Simulation summary

Compound  Case  Method  Remark  Result
amorphous SiO$_{2}$ with 4.1×10¹⁴ OH/cm²  reaction O-H* + Hf(MeCp)2Me(OMe) → O-Hf(MeCp)2(OMe)* + CH4 (Hf(MeCp)2Me(OMe) = methoxo(methyl)bis(methylcyclopentadienyl)hafnium), 1.45 nm² cell  rev-vdW-DF2//r²SCAN+rVV10  r2SCAN+rVV10 missed its lab check on barriers; a lower path may exist; one patch of a glass that a learned potential made; the reference surface relaxed to a lower form; the slab has a lower form  reaction barrier from the adsorbed state 0.73 eV; apparent activation energy relative to the separated reactants -0.72 eV
H/Si(001)-(2×1) with unrebonded SB-type steps  reaction SiH2(g) + H* → SiH3* (insertion in a surface bond) at a surface Si atom at a step's edge, 4.73 nm² cell  r²SCAN+rVV10  not checked against measurements; no saddle was found; the barrier from the intact adsorbed state is unknown  E$_{a}$ from the start of the path 0.00 eV